{"compound": "an O vacancy with added N near the interface of amorphous HfO2 on amorphous SiO2", "system": "2.7 Å into the amorphous HfO2 from interface 1", "method": "r2SCAN", "remark": "one site in one model; shallow levels aren't counted; the passivant doesn't stay bonded at the defect; the defect moves or rebonds away from this site; includes a wider rearrangement of the stack; a more oxidized form may be more stable", "lowest-formation-energy charge state with the Fermi level at the valence band edge of amorphous HfO2 [e]": 5, "stable charge state at the CBM of amorphous HfO2 [e]": -1}